Calculated properties

Ga<sub>3</sub>Al<sub>2</sub>P<sub>2</sub>Sb<sub>3</sub> [R3m] (on the lattice of Ga3Al2P2As3) was studied in r²SCAN, where its average nearest-neighbour interatomic distance equals 2.369 Å and its average nearest-neighbor distance at the 4-coordinate Sb site equals 2.487 Å.

Within r²SCAN, W<sub>6</sub>SiAs [Pm-3] (on the lattice of V6SiAs) is found to have an average nearest-neighbour interatomic distance of 2.408 Å and an average nearest-neighbor distance at the 14-coordinate W site of 2.727 Å.

Ge<sub>3</sub>STe<sub>5</sub> [P3m1] (on the lattice of Zr3STe5) was studied in r2SCAN+rVV10, where its average nearest-neighbour interatomic distance equals 2.785 Å and its mean distance between the Ge site and its first-shell neighbors equals 2.796 Å.

Ba2ScTaO6 [I4/m] (on the lattice of Sr2ScTaO6) was studied in PBEsol, where its average nearest-neighbour interatomic distance equals 2.141 Å and its average nearest-neighbor distance at the 8-coordinate Ba site equals 2.832 Å.

Within r2SCAN+D3(BJ), 1T-HfS2 [P-3m1] (+1.5% uniaxial strain along [11-20], other dimensions held) is found to have an average nearest-neighbour interatomic distance of 2.533 Å, a shortest S–neighbor distance in the first coordination shell of 2.533 Å and a largest S–ligand distance in the first coordination shell of 2.545 Å.

Pb<sub>2</sub>Ge<sub>3</sub> [R-3m] (on the lattice of Sn2Ge3) was studied in r²SCAN, where its average nearest-neighbour interatomic distance equals 2.546 Å and its average nearest-neighbor distance at the 4-coordinate Pb site equals 2.778 Å.

Within r²SCAN, white tin (tin) (+1.6% biaxial strain in the (100) plane, other dimensions held) is found to have an average nearest-neighbour interatomic distance of 3.066 Å, a shortest Sn–neighbor distance in the first coordination shell of 3.066 Å and a largest Sn–ligand distance in the first coordination shell of 3.256 Å.

Within r²SCAN, SrAg<sub>3</sub>Ga<sub>2</sub> [P6/mmm] (on the lattice of SrPt3Ga2) is found to have an average nearest-neighbour interatomic distance of 2.686 Å and an average nearest-neighbor distance at the 8-coordinate Ag site of 2.701 Å.

L10 AuCu [P4/mmm] (+2% uniaxial strain along [100], other dimensions held) was studied in r²SCAN, where its average nearest-neighbour interatomic distance equals 2.724 Å, its shortest Au–neighbor distance in the first coordination shell equals 2.724 Å and its largest Au–ligand distance in the first coordination shell equals 2.864 Å.

Mg<sub>3</sub>Cu<sub>2</sub> [P-3m1] (on the lattice of Mg3Zn2) was studied in r²SCAN, where its average nearest-neighbour interatomic distance equals 2.650 Å and its average nearest-neighbor distance at the 11-coordinate Cu site equals 2.846 Å.

YAg<sub>2</sub>In<sub>4</sub> [P4/mmm] (on the lattice of ScAg2In4) was studied in r²SCAN, where its average nearest-neighbour interatomic distance equals 2.879 Å and its average nearest-neighbor distance at the 14-coordinate Y site equals 3.200 Å.

CsY<sub>2</sub>TlS<sub>4</sub> [P-6m2] (on the lattice of CsY2TlSe4) was studied in HSE06, where its average nearest-neighbour interatomic distance equals 3.005 Å and its average nearest-neighbor distance at the 3-coordinate S site equals 2.828 Å.

Within r²SCAN, RbAlTe2 [C2/c] (on the lattice of CsAlTe2) is found to have an average nearest-neighbour interatomic distance of 2.971 Å and an average nearest-neighbor distance at the 8-coordinate Rb site of 4.056 Å.

PtAgCu [I4mm] (on the lattice of AuAgCu) was studied in r²SCAN, where its average nearest-neighbour interatomic distance equals 2.666 Å and its average nearest-neighbor distance at the 12-coordinate Pt site equals 2.803 Å.

SrAl2O4 [P6322] (on the lattice of BaAl2O4) was studied in HSE06, where its average nearest-neighbour interatomic distance equals 1.913 Å and its average nearest-neighbor distance at the 9-coordinate Sr site equals 2.914 Å.

Within r²SCAN, Hf2NbAl [P4/mmm] (on the lattice of Hf2ZrAl) is found to have an average nearest-neighbour interatomic distance of 3.068 Å and an average nearest-neighbor distance at the 12-coordinate Nb site of 3.069 Å.

HfNb<sub>2</sub>Mo<sub>3</sub> [Cmmm] (on the lattice of TaNb2Mo3) was studied in r²SCAN, where its average nearest-neighbour interatomic distance equals 2.736 Å and its average nearest-neighbor distance at the 8-coordinate Hf site equals 2.817 Å.

Within r²SCAN, YO<sub>2</sub> [Immm] (on the lattice of LaO2) is found to have an average nearest-neighbour interatomic distance of 2.019 Å and an average nearest-neighbor distance at the 8-coordinate Y site of 2.545 Å.

Within r²SCAN, Rb<sub>2</sub>Li<sub>2</sub>SeTe [P4mm] (on the lattice of K2Li2SeTe) is found to have an average nearest-neighbour interatomic distance of 2.928 Å and a mean distance between the Rb site and its first-shell neighbors of 3.609 Å.

K<sub>2</sub>MgSnS<sub>4</sub> [I-42m] (on the lattice of K2MgGeS4) was studied in r²SCAN, where its average nearest-neighbour interatomic distance equals 2.611 Å and its average nearest-neighbor distance at the 4-coordinate Sn site equals 2.404 Å.

Within PBEsol, ruthenium sesquioxide [C2/c] (on the lattice of Nb2O3) is found to have an average nearest-neighbour interatomic distance of 2.022 Å and an average nearest-neighbor distance at the 6-coordinate Ru site of 2.117 Å.

Within r²SCAN, Ga<sub>4</sub>Al<sub>3</sub>P<sub>3</sub>Sb<sub>4</sub> [R3m] (+4.5% shear strain between [0001] and [1-100]) is found to have an average nearest-neighbour interatomic distance of 2.467 Å, a shortest Al–neighbor distance in the first coordination shell of 2.366 Å and a largest Al–ligand distance in the first coordination shell of 2.672 Å.

Gd<sub>3</sub>TiO [P-4m2] (on the lattice of Gd3ZrO) was studied in PBEsol (remark: doubtful), where its average nearest-neighbour interatomic distance equals 2.595 Å and its average nearest-neighbor distance at the 12-coordinate Ti site equals 3.391 Å.

Within r²SCAN, TiZr<sub>5</sub>C<sub>3</sub> [R3] (on the lattice of TiTa5C3) is found to have an average nearest-neighbour interatomic distance of 2.140 Å and an average nearest-neighbor distance at the 3-coordinate Zr site of 2.209 Å.

Within r²SCAN, Al<sub>2</sub>PBi [I-42d] (+3% uniaxial strain along [001], other dimensions held) is found to have an average nearest-neighbour interatomic distance of 2.505 Å, a shortest Bi–neighbor distance in the first coordination shell of 2.744 Å and a largest Bi–ligand distance in the first coordination shell of 2.744 Å.

Within r²SCAN, W<sub>2</sub>Ru [P4/mmm] (on the lattice of Ta2Ru) is found to have an average nearest-neighbour interatomic distance of 2.733 Å and an average nearest-neighbor distance at the 8-coordinate W site of 2.775 Å.

Mo2C [Pnnm] (on the lattice of Nb2C) was studied in r²SCAN, where its average nearest-neighbour interatomic distance equals 2.150 Å and its average nearest-neighbor distance at the 3-coordinate Mo site equals 2.188 Å.

Cu2In2Sn [P-3m1] (on the lattice of Rh2In2Sn) was studied in r²SCAN, where its average nearest-neighbour interatomic distance equals 2.698 Å and its average nearest-neighbor distance at the 11-coordinate Cu site equals 2.869 Å.

gallium(III) nitride (+4.5% shear strain between [0001] and [1-100]) was studied in r²SCAN, where its average nearest-neighbour interatomic distance equals 1.943 Å, its shortest Ga–neighbor distance in the first coordination shell equals 1.942 Å and its largest Ga–ligand distance in the first coordination shell equals 1.960 Å.

Within r²SCAN, CdZn<sub>4</sub>Se<sub>4</sub>Te [Cm] (on the lattice of MgZn4Se4Te) is found to have an average nearest-neighbour interatomic distance of 2.475 Å and an average nearest-neighbor distance at the 4-coordinate Cd site of 2.631 Å.

Within r²SCAN, Mg2ZnSe2Te [I-4m2] (on the lattice of Cd2ZnSe2Te) is found to have an average nearest-neighbour interatomic distance of 2.611 Å and an average nearest-neighbor distance at the 4-coordinate Mg site of 2.709 Å.

Within r²SCAN, CaPd<sub>3</sub>B [P4mm] (+1.5% shear strain between [001] and [110]) is found to have an average nearest-neighbour interatomic distance of 2.265 Å, a shortest Ca–neighbor distance in the first coordination shell of 2.883 Å and a largest Ca–ligand distance in the first coordination shell of 3.290 Å.